DFT results

With r²SCAN, we obtain for vacancy-trapped fluorine in Ta (Im-3m, #229) (remark: not checked against measurements) a log₁₀ c$_{v}$ for 50% F trapping at 100 °C (c$_{v}$ in vacancies per host atom) of -25.7, a log₁₀ c$_{v}$ for 50% F trapping at 400 °C (c$_{v}$ in vacancies per host atom) of -14.4 and a log₁₀ c$_{v}$ for 50% F trapping at 800 °C (c$_{v}$ in vacancies per host atom) of -9.2. Calculations on F trapped at a vacancy of Al in Mo3Al (Pm-3n) with PBEsol on rescaled r2SCAN geometries (remark: not checked against measurements) yield a log₁₀ c$_{v}$ for 50% F trapping at 100 °C (c$_{v}$ in vacancies per host atom) of -37.0, a log₁₀ c$_{v}$ for 50% F trapping at 400 °C (c$_{v}$ in vacancies per host atom) of -20.9 and a log₁₀ c$_{v}$ for 50% F trapping at 800 °C (c$_{v}$ in vacancies per host atom) of -13.4. With r²SCAN, we obtain for F bound to the Al vacancy in TiAl$_{3}$ (I4/mmm, #139) (the lowest of the inequivalent Al sites) (remark: not checked against measurements) a log₁₀ c$_{v}$ for 50% F trapping at 100 °C (c$_{v}$ in vacancies per host atom) of -25.0, a log₁₀ c$_{v}$ for 50% F trapping at 400 °C (c$_{v}$ in vacancies per host atom) of -14.2 and a log₁₀ c$_{v}$ for 50% F trapping at 800 °C (c$_{v}$ in vacancies per host atom) of -9.2. Calculations on F bound to the Al vacancy in IrAl (Pm-3m, #221) with r²SCAN (remark: not checked against measurements; the real crystal is probably full of vacancies, unlike this ideal one) yield a log₁₀ c$_{v}$ for 50% F trapping at 100 °C (c$_{v}$ in vacancies per host atom) of -25.9, a log₁₀ c$_{v}$ for 50% F trapping at 400 °C (c$_{v}$ in vacancies per host atom) of -14.3 and a log₁₀ c$_{v}$ for 50% F trapping at 800 °C (c$_{v}$ in vacancies per host atom) of -9.0.